DFT results

- AgVCl4 [Fdd2]: r²SCAN+rVV10 volume 21.8 Å³/atom
- scandium iron silicide Sc3Fe2Si3 [Cmcm, #63]: GGA-PBE volume 15.8 Å³/atom
- Br1 F3 Pb2 [P-3m1, #164]: optB86b-vdW volume 19.2 Å³/atom
- Na2PtHg [F-43m]: r²SCAN volume 19.6 Å³/atom
- MgAu2RhO4 [C2/m]: r²SCAN volume 12.4 Å³/atom
- Cr1 H2 O1 Rb1 [C2, #5]: r²SCAN volume 14.1 Å³/atom
- BeHAsO4·H2O [P1]: r²SCAN+rVV10 volume 9.8 Å³/atom
- Ca5Mg4In [P4/m]: r²SCAN volume 30.6 Å³/atom